r2SCAN on r2SCAN+rVV10 geometries predicts that the adsorbed product of the step O-ZrCl3* + NH3 → O-ZrCl2(NH2)* + HCl (earlier: ZrCl4 binds at O-H and loses Cl as HCl) on silanol-terminated SiO2 (α-cristobalite, (101) face) with 4.9 single ≡Si–OH sites per nm² (θ = 0.61 nm⁻²) (remark: the product may have lower forms) has a vacuum-level shift upon adsorption (vs. the adsorbate-free surface) of 0.16 eV.